Simulation summary

According to vdW-DF-cx, the (110) surface of MgHfNiZn [F-43m] (8.9 Å film) has a density of states within about 0.2 eV of the Fermi energy of 0.649 states/eV per atom.